Crystal  Symmetry  Case  Theory  Result  observed
ScGe3Te  P-3m1  -  r²SCAN  density 5.03 g/cm³; energy above competing phases 119 meV/atom; cohesive energy 4.06 eV/atom; states at Fermi level 0.06 per eV per atom  -
ordered KCrTe1.75Se0.25  R3m  -  r²SCAN+rVV10  density 4.90 g/cm³; energy above competing phases 13 meV/atom; cohesive energy 3.27 eV/atom  -
ScPtGe2As5  P1  -  r²SCAN+rVV10  density 6.46 g/cm³; energy above competing phases 55 meV/atom; cohesive energy 4.28 eV/atom; states at Fermi level 0.06 per eV per atom  -
B6As (boron subarsenide)  Pmna  -  r²SCAN+rVV10  density 3.50 g/cm³; energy above competing phases 175 meV/atom; cohesive energy 5.87 eV/atom  B6As (rhombohedral, R-3m): density = 3.58 g/cm³
zincblende beryllium monosulfide  F-43m  -  r²SCAN  density 2.36 g/cm³; energy above competing phases -1222 meV/atom; cohesive energy 4.60 eV/atom  density = 2.36 g/cm³ (cubic, 298 K), cohesive energy = 824 kJ/mol (heats of formation)
CuGeO3 (copper metagermanate)  Pbcm  -  r²SCAN+U  density 5.08 g/cm³  CuGeO3 (Pmma): density = 5.11 g/cm³
W5Si3 (pentatungsten trisilicide)  I4/mcm  -  r²SCAN  density 14.58 g/cm³; energy above competing phases 20 meV/atom; cohesive energy 6.89 eV/atom; states at Fermi level 0.46 per eV per atom  density = 14.5 g/cm³
Sn(OH)Br  P212121  -  r²SCAN+rVV10  density 4.82 g/cm³; energy above competing phases 10 meV/atom; cohesive energy 3.61 eV/atom  -
TaGa7  P4/mmm  nonmagnetic calculation  r²SCAN  density 7.46 g/cm³; cohesive energy 3.50 eV/atom; states at Fermi level 0.243 per eV per atom  -
Zn2MoSiN4  P1  -  r²SCAN  density 5.74 g/cm³; energy above competing phases 177 meV/atom; cohesive energy 4.58 eV/atom  -
CoS (cobaltous sulfide)  P42/mnm  -  r²SCAN  density 4.08 g/cm³; energy above competing phases 65 meV/atom; cohesive energy 4.29 eV/atom  CoS (P63/mmc): cohesive energy = 4.1 eV per atom; CoS (phase not stated): density = 5.45 g/cm³ (described as amorphous powder)
AgRuO(PO4)  C2/c  -  r²SCAN+rVV10  density 5.81 g/cm³; energy above competing phases 6 meV/atom; cohesive energy 5.00 eV/atom  -
Zn2Al2O5  C2/m  -  r²SCAN  density 4.97 g/cm³; energy above competing phases 50 meV/atom; cohesive energy 5.27 eV/atom  -
LuAl3O6  Pnma  -  r²SCAN  density 6.17 g/cm³; energy above competing phases 51 meV/atom; cohesive energy 6.64 eV/atom  -
CoCrZrO5  Cc  -  r²SCAN+U  density 5.34 g/cm³; energy above competing phases 147 meV/atom  -
SrCuS2O6  P21  -  r²SCAN  density 3.81 g/cm³; energy above competing phases 45 meV/atom; cohesive energy 4.67 eV/atom  -